{"formula": "YCu11Zn", "sg": "P-1, #2", "case": "neutral B at an interstitial site, 26-atom supercell", "xc": "DFT-LDA", "density of states within about 0.4 eV of the Fermi level [states/eV per atom]": 0.403}
{"formula": "ScPdNi4", "sg": "F-43m", "xc": "r2SCAN meta-GGA", "formation energy [eV/atom]": -0.36}
{"formula": "ScZnSn", "sg": "Pnma, #62", "case": "(100) facet, film 13.3 angstroms in thickness", "xc": "DFT (PBEsol)", "work function [eV]": 4.37}
{"formula": "Na2WO4 (sodium tungstate)", "sg": "I4_1/amd, #141", "case": "substitutional Ta on the W site, 1-in-4 replacement", "xc": "r2SCAN meta-GGA", "net spin moment of the cell [μB]": 1, "largest spin moment on one atom [μB]": 0.208}